Calculated properties

According to DFT-PBEsol, the (100) facet of EuCo$_2$P$_2$ (space group I4/mmm) (7.6 Å film) has a net magnetic moment μ of 1.35 μB/atom. At the HISS level, the (001) surface of Na2Li2IrO4 (space group C2/m) (6.0 Å film) shows a net magnetic moment μ of 0.11 μB/atom. At the DFT (LDA) level, the (11-20) surface of Ru7Co (space group P-6m2) (4.0 Å film) shows a net magnetic moment μ of 0.20 μB/atom. At the HISS level, the (100) face of FeIr$_{2}$Pt (space group No. 119) (slab thickness = 3.8 Å) shows a net magnetic moment μ of 1.18 μB/atom.